First-principles data

According to DFT (r2SCAN), a neutral Cs self-interstitial in SnCdKCs (space group Amm2) (periodic cell with 32 atoms) has a theoretical largest gap near E_F of 0.418 eV and a theoretical energy of the lowest unoccupied state relative to the highest occupied state of 0.000 eV.

According to HSE06+D3(BJ), NbSe₂IBr (space group P1̄) has a theoretical largest gap near E_F of 1.689 eV and a theoretical energy of the lowest unoccupied state relative to the highest occupied state of 1.689 eV.

According to hybrid DFT (HSE06), a La-for-Ba substitution in barium diazide (space group P2₁/m) (sublattice concentration 1/4) has a theoretical largest gap near E_F of 4.407 eV and a theoretical energy of the lowest unoccupied state relative to the highest occupied state of 0.000 eV.

According to r²SCAN+D3(BJ), a neutral H vacancy (site 3 of 3) in LiH₃NI (space group P2₁) (periodic cell with 24 atoms) has a theoretical largest gap near E_F of 2.740 eV and a theoretical energy of the lowest unoccupied state relative to the highest occupied state of 1.754 eV.

According to RS-DDH, scheelite-type hafnium germanate has a theoretical largest gap near E_F of 6.779 eV and a theoretical energy of the lowest unoccupied state relative to the highest occupied state of 6.779 eV.

At the hybrid DFT (HSE06) level, a neutral Al vacancy (next to 4 P) in Al₂In₅N₂P₅ (space group Imm2) (periodic cell with 28 atoms) shows a theoretical largest gap near E_F of 0.204 eV and a theoretical energy of the lowest unoccupied state relative to the highest occupied state of 0.000 eV.

According to r²SCAN+D3(BJ)-ATM, a Br-for-O substitution in Ge₂N₂O (space group Cmc2₁) (doped with 12.5% bromine) (remark: doubtful: the cell isn't fully relaxed) has a theoretical largest gap near E_F of 3.062 eV and a theoretical energy of the lowest unoccupied state relative to the highest occupied state of 0.000 eV.